{"formula": "HfVSi2O7", "sg": "C2", "case": "under 4.5 GPa", "xc": "BEEF-vdW", "max. atomic spin moment ms [μB]": 2.631}
{"formula": "ZrMn2O6", "sg": "P-31m", "case": "keeping the TiMn2O6 lattice", "xc": "mTASK", "max. atomic spin moment ms [μB]": 3.029}
{"formula": "NiSnF6", "sg": "R-3", "case": "under 5 GPa", "xc": "MS-PBEl", "max. atomic spin moment ms [μB]": 1.772}
{"formula": "NiZrF6", "sg": "R-3", "xc": "EV93", "max. atomic spin moment ms [μB]": 1.755}